First-principles data

Compound; Space group; Case; Theory; Remark; Mean electron mass [electron masses]
MgZn3O4; Pm, monoclinic; -0.75% biaxial strain in the (010) plane; PBEsol; -; 0.19
LuTaO4; P-4m2, tetragonal; -; PBE; doubtful; 0.69
SnSiGe2; I-42d, tetragonal; +1.5% biaxial strain in the (001) plane; r2SCAN; -; 0.26
BeY3PS4; P-43m, cubic; -; LDA; -; 0.92
MgCd3S2Se2; P3m1, trigonal; -; PBEsol; -; 0.12
Al3B5N8; Cm, monoclinic; -; optB88-vdW; -; 0.42
Ga6AlP3As4; R3m; +3% uniaxial strain along [11-20], other dimensions held; PBEsol; -; 0.09
CsAuSe; Cmcm; -; r2SCAN; -; 0.37